First-principles data

PBEsol run on BaPb3 (R-3m), (0001) surface, 14.3 Å film finished: ⟨dNN⟩ = 3.365 angstrom, vertical distance between the film's topmost and bottommost nuclei = 11.24 angstrom, minimum nearest-neighbour distance = 3.211 angstrom
MACE-MPA-0 (machine-learned potential) run on (010) W3Ge2Si4 surface (C2/m), 9.2 Å film finished: E_surf = 1.68 J m⁻²
r²SCAN+rVV10 run on L10 PdPt (P4/mmm), (110) surface, 17.5 Å film (remark: doubtful: it includes the strain energy of another functional's geometry) finished: E_surf = 2.24 J m⁻²
r2SCAN run on ordered CdS0.75Se0.25 (R-3m), arsenic-on-sulfur substitution (site 2 of 2), 1 in 12 finished: density of states N(E) averaged over approximately EF ± 0.4 eV = 0.163 states/eV per atom